| Crystal | Symmetry | System | Method | Result |
|---|---|---|---|---|
| Cu16GeSi7Se16S8 | #6 | - | r2SCANh | energy of formation -0.44 eV/atom |
| W15InB16 | #5 | (111) surface | r2SCAN | surface energy 2.15 J/m2 |